Simulation summary

When IrO2(101) deposited on Li2O(111) is calculated with r2SCAN+rVV10, the minimum distance across the interface d_min is 1.81 Å and the interface dipole is 2.72 eV.